Computed values

formula  space group  case  theory  remark  result
ScSb3Te6  -  2D form  r2SCAN+rVV10  -  E_vac − E_VBM 5.36 eV
CsTlClI  P4mm  (110) surface, 6.8 Å film  HSE06@PBE  -  computed band gap Eg 4.11 eV
SrCaTi2O6  I-42m, No. 121  point defect Va_Ti[0], 40-site supercell  r2SCAN  -  mean outward displacement of first-shell atoms from the defect site 0.087 Å; largest atomic shift in the host crystal 0.224 Å
Ta3Ti(010) slab  Cmmm, No. 65  film 7.0 angstroms in thickness  PBE  -  vacuum work function 4.70 eV
Ti2AuCuSi4  P-4m2, No. 115  -  PBE+rVV10L  -  electronic density of states near the Fermi level (within about 0.4 eV) 0.449 states/eV per atom
TaW2MoP4  Pmm2, No. 25  -  PBE  -  lattice parameter a 3.258 Å; cell length b 6.470 Å; length of lattice vector c 5.653 Å
AlInGa2Sb4  Pm, No. 6  -  PBEsol+D3(BJ)  doubtful: it includes the strain energy of another functional's geometry  alloy formation enthalpy from the Pmn21 parent compounds InGaSb2 and AlGaSb2 3.110 meV atom⁻¹
WMoS2Se2  Pm, No. 6  2D form, 1 ML  optB88-vdW  -  E_vac − E_CBM 4.05 eV
PdNiGe2  Pmn21, No. 31  -  MACE-MPA-0 (machine-learned potential)  -  frequency of the lowest Γ-point optical mode (negative values denote imaginary frequencies) 78.09 cm⁻¹
HfGeSi4N8  Pm, No. 6  -  mBJ  -  electron band mass 0.74 m_0
SiCO4  -  (010)-oriented film, film thickness ~8 Å, plane indexed on the ordered lattice, Se replacing the outermost O atoms  PBE  -  average distance from each atom to its closest neighbor 1.472 Å; distance between the outermost atomic planes 8.702 Å; distance from a substituent to the closest unsubstituted atom of the slab 1.768 Å
TaRu2Al(110) slab  P4/mmm, No. 123  film 4.4 angstroms in thickness  PBE  -  average distance from each atom to its closest neighbor 2.577 Å; slab thickness d between the centres of the outermost atoms 2.304 Å; smallest interatomic separation 2.566 Å